DFT results

compound  method  remark  result
amorphous Zn0.59Si0.21W0.2O1.61  r2SCAN+rVV10  a learned potential made the glass  density (d) 5.200 g cm⁻³; elastic modulus 69.9 GPa; average cation coordination number 4.37; bond length averaged over all bonds 1.881 Å; energy of formation -2.13 eV atom⁻¹
amorphous SiOxNy (N/(N+O) = 0.22)  r2SCAN+rVV10  a learned potential made the glass  density (d) 2.451 g cm⁻³; elastic modulus 104 GPa; average cation coordination number 3.99; bond length averaged over all bonds 1.657 Å; energy of formation -2.45 eV atom⁻¹
amorphous Si62Al30Y8 oxynitride with 45% N  r2SCAN+rVV10  a learned potential made the glass  density (d) 3.090 g cm⁻³; elastic modulus 158 GPa; average cation coordination number 4.22; bond length averaged over all bonds 1.811 Å; energy of formation -2.18 eV atom⁻¹
amorphous Si0.485Al0.405La0.11O1.742  a learned potential  -  mass per unit volume 2.950 g cm⁻³; number density n 71.93 atoms/nm³; average cation coordination number 4.43
amorphous As24Ge11.5S38.7Te25.8  a learned potential  -  mass per unit volume 3.928 g cm⁻³; number density n 33.01 atoms/nm³; average coordination number 2.51
amorphous Fe38B28Co27Cr7  r²SCAN  a learned potential made the glass  density (d) 7.450 g cm⁻³; average coordination number 12.0; bond length averaged over all bonds 2.402 Å; energy of formation 0.00759 eV atom⁻¹
amorphous Ta94Pb6 oxide  r2SCAN+rVV10  a learned potential made the glass  density (d) 7.384 g cm⁻³; elastic modulus 82.4 GPa; average cation coordination number 5.57; bond length averaged over all bonds 1.992 Å; energy of formation -2.96 eV atom⁻¹
amorphous Fe45Al20Co20B15  r²SCAN  a learned potential made the glass  density (d) 6.542 g cm⁻³; average coordination number 12.3; bond length averaged over all bonds 2.517 Å; energy of formation -0.0608 eV atom⁻¹
amorphous SiOxNy (N/(N+O) = 0.27)  r2SCAN+rVV10  a learned potential made the glass  density (d) 2.531 g cm⁻³; elastic modulus 114 GPa; average cation coordination number 3.99; bond length averaged over all bonds 1.662 Å; energy of formation -2.36 eV atom⁻¹
amorphous Ge23S25Se24Si28  r2SCAN+rVV10  a learned potential made the glass  density (d) 3.251 g cm⁻³; elastic modulus 29.6 GPa; average coordination number 3.02; bond length averaged over all bonds 2.318 Å; energy of formation -0.266 eV atom⁻¹
amorphous Si oxynitride with 56% N  r2SCAN+rVV10  a learned potential made the glass  density (d) 2.869 g cm⁻³; elastic modulus 189 GPa; average cation coordination number 4.00; bond length averaged over all bonds 1.701 Å; energy of formation -1.78 eV atom⁻¹
amorphous Sb52Se48  r2SCAN+rVV10  a learned potential made the glass  density (d) 5.467 g cm⁻³; elastic modulus 22.9 GPa; average coordination number 2.63; energy of formation -0.114 eV atom⁻¹